r2SCAN gives Li5S2Cl [No. 14] an E(VB) − E(VB−1) of 0.05 eV. r2SCAN predicts that PdAg2Au3 [No. 11] has an Im ε_inter at ħω = 3 eV of 8.1 and an Im ε_inter at ħω = 5 eV of 4.6.